First-principles data

formula; case; functional; Sn–S distance (center to ligand) [Å]; S–Sn–S interatomic angle [deg]
gaseous Sn(SH)2⁺; doublet, cation of: bis(sulfanyl)tin; ωB97X-D3(BJ); 2.330; 114